DFT results

MnSeO4 (Cmcm), -0.75% biaxial strain in the (001) plane; revTPSS; largest atomic spin magnetic moment: 4.464 μB [experiment: unstrained MnSeO4 (α, NiSO4 type, Cmcm): ordered moment 4.76 μB (for Mn, 5 K, neutron diffraction)]